Computed values

Compound & Symmetry & Case & Theory & Remark & Result \\
\hline
Os (osmium) & #194 & I$_{1}$ stacking fault on (0001), compressed by 3% perpendicular to the plane, with the work term for that constant stress included & r²SCAN & rough & normal displacement across the fault (positive for expansion) 0.04 Å \\
gas-phase reaction Ru(C2H5)Cp(CO)2 + SiH(NH2)3 → RuH(C2H5)(CO)2 + Si(NH2)3(cyclo[CHCHCHCHCH]) & - & second reactant: a molecular model of a hydride on nitride; surface modeled: silicon nitride & ωB97X-D3(BJ) & - & distance between the newly bonded Si and C atoms in the second product 1.91 Å; MBO of the newly formed Si–C bond in product 2 0.92; Hirshfeld charge on Si in the second product 0.45 e \\
reaction AlH(Cp)* → AlH* + (Cp)* on Al-terminated Al3Ti(110) & - & - & rev-vdW-DF2 & the saddle has no imaginary mode on a rigid slab & r(Al···C) of the scissile bond in the transition structure 3.17 Å; ΔZPE‡ (forward) -0.03 eV \\
isolated W⁰–Re⁰ atom pair & - & lowest-energy state found, classical scattering from the repulsive branch, W incident on Re at rest, as a function of laboratory energy & scalar-relativistic r2SCAN & not checked against measurements & S$_{n}$(E = 199 eV) 493 eV Å²; S$_{n}$(E = 596 eV) 1030 eV Å²; S$_{n}$(E = 1987 eV) 2120 eV Å²; S$_{n}$(E = 5962 eV) 3780 eV Å² \\
SiC & P63mc & Ge on Si's site at the double Shockley stacking fault (6,2) on (0001), 4H polytype, Zhdanov numbers counted towards the Si face, charge 0 & PBEsol on rescaled r2SCAN geometries (VASP) & not checked against measurements & segregation energy at the site closest to the fault plane (relative to the bulk hexagonal site, negative if bound) 0.017 eV \\
N on O's site in amorphous InGaZnO4 of low density (5.24 g/cm³) & - & at an O site originally bonded to Ga at 1.82 Å, Ga at 1.89 Å, Zn at 2.03 Å & r²SCAN & a learned potential made the glass; not checked against measurements, and a related check on crystals missed; a single hole may be bound too weakly; one site in one model; the holes would rather be in the valence band & (0/+1) defect level below the bottom of the conduction band 1.35 eV; (0/+1) defect level above the top of the valence band -0.11 eV \\
NH$_{3}$ adsorbed on low-cristobalite SiO$_{2}$(101) with a surface F density of 4.9 nm⁻² & - & not dissociated, surface concentration 0.61E14 cm-2 & r2SCAN+rVV10 & not checked against measurements & adsorption energy, negative when adsorption is favourable -0.34 eV \\
Mg/Zr co-substituted wurtzite AlN with cation-site fractions of 16.7% Mg and 16.7% Zr & - & fully relaxed, single Al$_{32}$Mg$_{8}$Zr$_{8}$N$_{48}$ SQS & GGA-PBEsol & the same calculation in r2SCAN+rVV10 missed its lab check & thickness-extensional coupling factor squared, k_t² 19.7 % \\
(0001) face of beta-Si$_{3}$N$_{4}$ carrying 6.0 NH$_{2}$ sites and 6.0 NH sites per nm² & - & band of the twist of CH2 bonded to C and N (3 modes per cell) at the reacting site after the step N-H* + Hf(NEtMe)4 → N-Hf(NEtMe)3* + HNEtMe, supercell cross-section 1.5 nm² & GGA-PBEsol & not checked against measurements; the product may have lower forms; rough, from few k-points & absolute IR intensity A per cell (E ∥ surface, both directions summed) 15 km/mol \\
amorphous InGaZnO_x (In/Ga/Zn molar ratio 2/1/1) & - & O atom (bonded to 3 In; 3.12 Å from the defect) at an O vacancy holding one H (charge +1; as H on metal; the missing O was bonded to 4 In; nearest metals In at 2.0 Å, In at 2.3 Å, In at 2.5 Å, In at 2.7 Å and In at 3.6 Å) & LAK on r2SCAN geometries & such values missed their lab check; a learned potential made the glass & nuclear quadrupole coupling constant C_Q of ¹⁷O 4.38 MHz \\
Σ31 (7-32)[11-2] symmetric tilt grain boundary in diamond-cubic Si & - & - & r²SCAN & from thin grains and few k-points, so it can be tenths of an eV off; may depend on the cell's size & calculated gap energy E$_{g}$ 1.09 eV \\
ClF3 adsorbed on bare AlN(10-10) & - & coverage 1.08 per nm², reacted: split into Cl (on N) and 3 × F (on Al), 3 Cl-F bonds opened & r2SCAN+rVV10 & - & dispersion component of the adsorption energy from the nonlocal correlation functional -0.23 eV \\
bare Mo(110) & - & reaction MoO2Cl2 → MoO2Cl* + Cl* at a full inhibitor layer of pivalic acid (bound by tBuCOOH → C5H9O* + O* + ½ H2; 2.6 per nm²), less one molecule per cell,, 1.54 nm² cell, gas at 10 Pa & transition-state theory on optB88-vdW//r2SCAN+rVV10 & not checked against measurements; an upper limit; with estimated vibrations & log10 of the net rate per site in s⁻¹ at 250 °C, for this reaction in the absence of competing ones 4.2; log10 of the net rate per site in s⁻¹ at 400 °C, for this reaction in the absence of competing ones 4.2; log10 of the net rate per site in s⁻¹ at 550 °C, for this reaction in the absence of competing ones 4.1 \\
wurtzite-type CoO(0001) surface with a bridging OH coverage of 5.7 nm⁻² (model of the native oxide of Co) & - & reaction aniline → NHPh* + H* (by N-H scission), at a gas pressure of 10 Pa, in a 1.40 nm² simulation cell & transition-state theory on r2SCAN+rVV10 & this method missed its lab check on sticking probabilities; a lower path may exist; includes a rearrangement of the surface; with estimated vibrations & log10 of the pre-exponential factor for the reaction from the adsorbed state in s⁻¹ at 250 °C 12.7; log10 k$_{fwd}$ (k$_{fwd}$ in s⁻¹, adsorbed reactant) at 250 °C 4.0 \\
charge-compensated B-doped tetragonal HfO$_{2}$ (P42/nmc) with B on 6.25% of cation sites and vacancies on 1.56% of O sites & - & fully relaxed, single Hf$_{30}$B$_{2}$O$_{63}$ SQS & r²SCAN & the same calculation in r2SCAN+rVV10 missed its lab check; the tetragonal cell is distorted, and is tetragonal only on average & energy referenced to the polar Pca21 structure 17.8 meV per formula unit \\
CH$_{2}$NC(CH$_{2}$)N adsorbed on the Si-terminated NiSi$_{2}$(111) surface & - & - & rev-vdW-DF2 & - & d$_{min}$(C–Si), adsorbate C to surface Si 1.94 Å; d$_{min}$(N–Si), adsorbate N to surface Si 1.70 Å; d$_{min}$(N–Ni), adsorbate N to surface Ni 2.10 Å; longest intra-adsorbate C-H bond length 1.11 Å; longest intra-adsorbate C-N bond length 1.42 Å; carbon–carbon bond length in the adsorbate 1.50 Å \\
elementary step CH$_{3}$CHC* → CH$_{2}$CHC* + H* on the Si-terminated (011) surface of PtSi (axes b < a < c) & - & - & rev-vdW-DF2 & not checked against measurements; the surface itself rearranges & ΔE$_{rxn}$ (species adsorbed separately) -0.37 eV \\
H atom transfer from adsorbed SiH$_{2}$Br$_{2}$ to the Si-terminated Mo$_{3}$Si(110) surface, leaving SiHBr$_{2}$* & - & - & harmonic transition-state theory on RPBE//rev-vdW-DF2 & it probably has a faster way to split & log₁₀ of the forward rate constant k$_{f}$ (s⁻¹) at 200 °C 9.3; log₁₀ of the forward rate constant k$_{f}$ (s⁻¹) at 300 °C 10.0; log₁₀ of the forward rate constant k$_{f}$ (s⁻¹) at 400 °C 10.6; log10 of the reverse rate constant in s⁻¹ at 300 °C, per site at unit coverages 13.1; log10 of the fraction of gas-phase collisions with the surface that lead to reaction at 300 °C -0.4 \\
the gas-phase protolysis Mo(N(CH3)2)4 + CH3OH → Mo(N(CH3)2)3(CH3O) + HN(CH3)2 & - & - & transition-state theory with Eckart tunneling on PBE0-D3(BJ)//ωB97X-D3(BJ) & the same calculation in ωB97M-V missed its lab check on rates & log₁₀[k$_{∞}$(100 °C)/(cm³ molec⁻¹ s⁻¹)] -16.6; log₁₀[k$_{∞}$(200 °C)/(cm³ molec⁻¹ s⁻¹)] -16.2; log₁₀[k$_{∞}$(300 °C)/(cm³ molec⁻¹ s⁻¹)] -15.8; log₁₀[k$_{∞}$(400 °C)/(cm³ molec⁻¹ s⁻¹)] -15.5 \\
Al$_{2}$Y & #227 & Y self-interstitial ($\mathrm{Y_{i}}$), displacing one Al atom from its lattice site & PBEsol + dilute-defect thermodynamics & not checked against measurements & low-T effective defect formation energy, E$_{f}$^eff, for the on-stoichiometry crystal 4.83 eV \\
C (carbon) & #227 & Na interstitial ($\mathrm{Na_{i}}$) & DD-RSH-CAM & the carriers may be the host's own; a lower state may be missing; this method missed its lab check on levels & luminescence band width at 300 K for capture of a hole by the defect with charge 0 0.72 eV \\
Cl on O's site in amorphous In-Ga-Zn oxide (In:Ga:Zn = 1:1:2) & - & at an O site originally bonded to Zn at 1.97 Å, In at 2.12 Å, In at 2.17 Å, In at 2.30 Å & HSE & a learned potential made the glass; not checked against measurements; one site in one model; includes a lasting rearrangement of the glass & (-1/+1) defect level below the bottom of the conduction band -0.01 eV \\
neutral aqueous hydrolysis of In(OH)$_{2}$(H$_{2}$O)–PH$_{2}$ (a cluster mimicking InP) at the In–P bond & - & neat H₂O, hydrolytic route, 3 added explicit H₂O & LC-ωPBE-D3(BJ)/SMD//B3LYP-D4 & this method missed its lab check; includes the metal's uptake of water; the metal may hold too few waters & free energy of the pre-reaction complex with respect to the isolated reactants at 25 °C 3.6 kJ mol⁻¹; Gibbs free energy of the first transition state (H transfer) relative to the separated reactants at 25 °C 71.3 kJ mol⁻¹; G$_{rel}$ of the intermediate (bond retained, no new ligand but H₂O on the metal, T = 25 °C, isolated reactants as zero) 23.5 kJ mol⁻¹; relative free energy of the product complex (PC) at 25 °C, with the sum of the isolated reactants set to zero 23.9 kJ mol⁻¹ \\
diamond-cubic germanium & - & substitutional Li ($\mathrm{Li_{Ge}}$), defect conc. 1E20/cm3, q = -1, 2 unpaired e⁻, excl. free-carrier scattering & HSE06 (partly with r2SCAN force constants) + T-matrix and Boltzmann transport & the same calculation in r2SCAN missed its lab check on dopants that give free carriers; leaves out scattering by the defect's spin or reorientation; rough, as its electronic state depends on the k-points; rough, as an atom is too loosely held to be harmonic & LTC at 300 K with the defect modelled solely by its mass difference ΔM 56.1 W/(m·K); κ$_{lat}$ at 300 K with the defect modeled as a pure force-constant perturbation 23.0 W/(m·K) \\
gaseous Rh(MeCp) & - & - & ωB97M-V//ωB97X-D3(BJ) & - & ground-state spin multiplicity (2S+1) 3 \\
otherwise H-covered GaN(0001)-2×2 with N adatoms & - & reaction Cl* + H* → HCl(g) (recombinative desorption) at an adatom and the nearest rest atom (N-H and Ga-Cl), 1.05 nm² cell & r2SCAN+rVV10 & not checked against measurements & net reaction energy to the desorbed, separated products 4.60 eV \\
the gas-phase dissociative ionization e⁻ + GaCl(NEtMe) → GaCl + NEtMe⁺ (rearranged) + 2 e⁻ & - & - & B2GP-PLYP-D3(BJ)//ωB97X-D3(BJ) & not checked against measurements & thermochemical threshold at 0 K 6.08 eV \\
metathesis reaction ScBr$_{3}$ + Si$_{2}$H$_{6}$ → ScHBr$_{2}$ + SiH$_{3}$SiH$_{2}$Br in the gas phase & - & - & collision-limit rate theory on r2SCAN-D4//ωB97X-D3(BJ) & not checked against measurements; no saddle was found, and the real rate may be far lower & common logarithm of an upper bound on the second-order rate coefficient in cm³ molecule⁻¹ s⁻¹ at 100 °C in the infinite-pressure limit -28.4; common logarithm of an upper bound on the second-order rate coefficient in cm³ molecule⁻¹ s⁻¹ at 200 °C in the infinite-pressure limit -24.0; common logarithm of an upper bound on the second-order rate coefficient in cm³ molecule⁻¹ s⁻¹ at 300 °C in the infinite-pressure limit -21.1; common logarithm of an upper bound on the second-order rate coefficient in cm³ molecule⁻¹ s⁻¹ at 400 °C in the infinite-pressure limit -19.0 \\
amorphous Ga-Zn oxide (Ga:Zn = 2:1) & - & O atom (neighbours Ga at 1.80 Å (which has 4 O), Zn at 1.90 Å (4 O), Ga at 1.98 Å (5 O); 2.53 Å from the defect) at an O vacancy (charge +1; the missing O was bonded to 3 Ga; nearest metals Ga at 1.5 Å, Ga at 2.0 Å, Ga at 2.9 Å, Zn at 3.4 Å and Ga at 3.5 Å) & LAK on r2SCAN geometries & a learned potential made the glass; this form is never the stable one in HSE06 & s-orbital spin population in the atom's PAW sphere 0.004 electrons; spin-up minus spin-down p occupancy of the atom's PAW sphere 0.043 electrons \\
the gas-phase ion-pair formation e⁻ + Mo(NtBu)2H2 → Mo(NtBu)2H⁺ + H⁻ + e⁻ & - & - & PBE0-D3(BJ)//ωB97X-D3(BJ) & not checked against measurements & thermochemical threshold at 0 K 8.87 eV \\
bare W(110) & - & intact adsorbed SiHCl3, coverage 0.88 per nm² & r2SCAN on r2SCAN+rVV10 geometries & at best metastable, as a reacted form is lower & surface work function in the presence of the adsorbate 3.86 eV \\
H atom transfer from adsorbed CH$_{3}$CHCH$_{2}$ to the Al-terminated RuAl(100) surface, leaving CH$_{3}$CCH$_{2}$* & - & - & RPBE//rev-vdW-DF2 & - & energy barrier for the surface reaction from the adsorbed initial state 1.18 eV; TS energy vs. gas-phase reactant 0.94 eV \\